First-principles data

With r2SCAN, we obtain for Hf2CoP [P21/m] a density of 11.57 g/cm³, an energy above competing phases of 22 meV/atom, a cohesive energy of 6.13 eV/atom and a states at Fermi level of 0.60 per eV per atom.
With r2SCAN, we obtain for MgCoGe2 [Cmcm, No. 63] a net moment of 0.00 μB per atom.
Calculations on Cr11Si24S [F222] with r2SCANh yield a density of 5.06 g/cm³ and an energy above competing phases of 254 meV/atom.
Calculations on MgIn2Te4 [I-4] with HSE06 yield a calculated least direct gap of 2.03 eV and a calculated band gap with spin-orbit coupling of 1.72 eV.